Calculated properties

Ga interstitial in a-Al₂O₃, charge state +3, ground-state site in each structural model, averaged over models by r²SCAN (remark: this method missed its lab check; a learned potential made the glass) -> distance from Ga to its nearest atom 1.82 Å
interstitial Ga in borosilicate glass at 4 B : 15 Si, charge state +2, ground-state site in each structural model, averaged over models by r²SCAN (remark: this method missed its lab check; the glass is a bond-switching model) -> distance from Ga to its nearest atom 1.97 Å
Si (Fd-3m), Si-site Ga impurity at the 90-degree Shockley partial dislocation, Burgers vector 1/6⟨112⟩, line along ⟨110⟩, glide plane (111), core structure: glide set, with the single-period reconstruction, one defect per 15.4 Å of line by r²SCAN -> distance from Ga to its nearest atom (in the bulk, charge -1) 2.38 Å, Löwdin charge of Ga (in the bulk, charge -1) -0.26 e